First-principles data

transition-state theory on r²SCAN+rVV10 run on a single Cu adatom on Cu(100) with Ta in a quarter of its top layer (remark: not checked against measurements; a lower route may have been missed; the adatom is partly embedded, or the surface buckles under it; the added element's arrangement is assumed; the prefactor is assumed, and may be tenfold off) finished: surface exchange rate per path for the adatom at 25 °C = 2.5e+08 s⁻¹, surface exchange rate per path for the adatom at 100 °C = 1.8e+09 s⁻¹, surface exchange rate per path for the adatom at 250 °C = 1.7e+10 s⁻¹, surface exchange rate per path for the adatom at 400 °C = 5.7e+10 s⁻¹
transition-state theory on r²SCAN+rVV10 run on single Cu adatom on Mo(110) with 0.25 ML Si substituted into the top layer (remark: not checked against measurements; the added element's arrangement is assumed; the prefactor is assumed, and may be tenfold off) finished: surface exchange rate per path for the adatom at 25 °C = 0.089 s⁻¹, surface exchange rate per path for the adatom at 100 °C = 46 s⁻¹, surface exchange rate per path for the adatom at 250 °C = 57000 s⁻¹, surface exchange rate per path for the adatom at 400 °C = 3e+06 s⁻¹